When the gas-phase protolysis IrCl3 + HCOOH → Ir(HCOO)Cl2 + HCl is calculated with ωB97M-V//ωB97X-D3(BJ), the Eckart-barrier tunneling enhancement factor at the highest saddle point at 100 °C is 1, the Eckart-barrier tunneling enhancement factor at the highest saddle point at 200 °C is 1, the Eckart-barrier tunneling enhancement factor at the highest saddle point at 300 °C is 1 and the Eckart-barrier tunneling enhancement factor at the highest saddle point at 400 °C is 1. When a (110)-oriented SrTiO3/SrZrO3 perovskite superlattice (1/3 stacking of cation planes, fully relaxed cell, P21 symmetry, pseudocubic setting a ≤ b) is calculated with LDA (remark: the same calculation in r2SCAN+rVV10 missed its lab check; the cell is polar, so this may be a frozen ferroelectric's response; omits the quantum motion that keeps real SrTiO3 non-polar), the ω_soft (E ∥ a) is 205 cm⁻¹, the ω_soft (E ∥ b) is 146 cm⁻¹, the frequency of the c-polarised soft phonon is 223 cm⁻¹, the relative contribution of the soft mode to the lattice dielectric constant along a is 0.30, the proportion of the ionic dielectric response along b arising from the soft phonon is 0.14 and the relative weight of the soft mode in the phonon part of the permittivity (E ∥ c) is 0.10.